Calculated properties

1. (1 1 0)-oriented tetragonal Mo2 Ru1 V3 surface (space group P4/mmm), 6.4 Å thick film: r2SCAN+SOC density of states within about 0.2 eV of the Fermi energy 1.045 states/eV per atom
2. orthorhombic As4 K7 Ta1 (space group Pmn21), neutral As vacancy defect (Vac_As) (8-fold site), supercell size: 24 atoms, reference: pure elements: SevenNet-l3i5 (machine-learned potential) energy of formation 2.50 eV
3. rhombohedral Dy1 Na1 Se2 (space group R-3m): DFT (PBEsol) volume per atom 24.9 Å3/atom
4. Sn3Ge2Se10 (space group C2/m): rVV10 (remark: without LO-TO splitting) highest optical phonon frequency at Γ 234 cm^-1
5. N-phase sodium niobate, Hg replacing Na (Hg_Na), 1 of 8 replaced: r2SCAN meta-GGA total spin magnetic moment of the cell 1 Bohr magnetons, maximum local spin moment 0.266 Bohr magnetons
6. (1 1 0)-oriented tetragonal Fe1 Hf2 In1 surface (space group P4/mmm), 6.4 Å thick film: DFT (PBEsol) (remark: doubtful) density of states within about 0.2 eV of the Fermi energy 0.986 states/eV per atom
7. orthorhombic Ge4 Mo2 Si2 W1 (space group Fmm2), C replacing Ge (C_Ge) (next to 4 Ge, 2 Mo, 1 Si and 3 W), dopant: C, 8.33%: r2SCAN meta-GGA a 4.587 Å, unit-cell edge length b 8.142 Å, length of lattice vector c 13.82 Å, mean distance between the dopant and its 10 nearest neighbours 2.684 Å, atomic volume change ΔΩ/Ω0 -1.103 %
8. TiMoCN (space group P3), neutral N vacancy, 36-atom cell: r2SCAN meta-GGA mean outward relaxation of the nearest neighbours around the defect 0.029 Å, largest host-atom relaxation distance 0.091 Å
9. (0 1 0)-oriented monoclinic As3 Mo1 P1 Ta3 surface (space group Cm), 8.4 Å thick film: HSE06 hybrid DFT (remark: doubtful: it includes the strain energy of another functional's geometry) γ_surf 2.55 J/m^2
10. BaSi2 (space group P6/mmm), (10-11) surface, 11.6 Å film: MACE-MPA-0 (machine-learned potential) γ_surf 0.39 J/m^2
11. LaCrSe3 (space group Pnma), (010) surface, 3.9 Å film: PBEsol+DMFT maximum dynamically screened moment of a d shell in the paramagnetic state 2.909 Bohr magnetons, largest instantaneous d-shell moment m_inst 3.241 Bohr magnetons
12. trigonal Ag1 La1 O8 Se2 (space group P-3m1): DFT (PBEsol) electron effective mass m* 0.54 m_0